Computed values

Within r2SCAN ΔSCF, an O atom (neighbours Ga at 1.86 Å (which has 4 O), Ga at 1.89 Å (4 O), Ga at 1.98 Å (3 O); 3.29 Å from the defect) at an O vacancy (charge 0; the missing O was bonded to 2 In, 1 Ga and 1 Zn; nearest metals In at 1.7 Å, Ga at 1.8 Å, In at 2.7 Å, Zn at 2.7 Å and Ga at 3.6 Å) in amorphous indium gallium zinc oxide with an atomic ratio of In:Ga:Zn = 3:1:2 (remark: not checked against measurements; a learned potential made the glass) is found to have an O 1s core-level binding energy shift relative to the O average in the defect-free film of 0.72 eV. a V adatom on Cu(100) was studied in r2SCAN+rVV10 (remark: this method missed its lab check on barriers), where its hopping barrier along the easiest diffusion direction equals 0.429 eV and its E_a for exchange with a surface atom equals 0.958 eV. Within HSE06 hybrid DFT, N on O's site with added H near the interface of amorphous Al2O3 on amorphous InGa3Zn2O8 (2.5 Å into the amorphous InGa3Zn2O8 from interface 1) (remark: one site in one model; the passivant doesn't stay bonded at the defect; this method missed its lab check) is found to have a Fermi contact coupling of 14N at the atom carrying the most spin, charge state +5 of 17.7 MHz. Within HSE06 hybrid DFT, one Cl atom replacing one O atom in a-InGaZnO4 at a reduced density of 4.75 g/cm³ (site-averaged) (remark: a learned potential made the glass; not checked against measurements; the sites that gave a value needn't be typical) is found to have a Fermi level, counted upwards from the conduction band minimum, at which the ion takes two electrons and parts into a neutral O vacancy and a distant ion (charge +1) of -0.07 eV.